First-principles data

LiZn2GaSe4 in I-42m; MACE-MPA-0 (machine-learned potential); cell volume per atom 24 Å³ per atom
Pd₃Pt₃CoAl₂ in Cm; EAM (force field) (remark: doubtful: it relaxed to a cell whose proportions differ from the given one's by over 8%); cell volume per atom 15 Å³ per atom
HfWNiSi₃ in Pm; DFT (r2SCAN); cell volume per atom 15 Å³ per atom
Pd8NiPt3 in P1; DFT (PBEsol); cell volume per atom 14 Å³ per atom
K₂InTiCl₆ in R3̄; DFT (r2SCAN); cell volume per atom 30 Å³ per atom
CsKNiCl₅ in Imm2; r2SCAN50; cell volume per atom 31 Å³ per atom
Ga₂SeTe₂ in Cm; DFT (PBEsol); cell volume per atom 29 Å³ per atom
Zr3Ni4Bi2Sb2 in I-42m; DFT (r2SCAN); cell volume per atom 21 Å³ per atom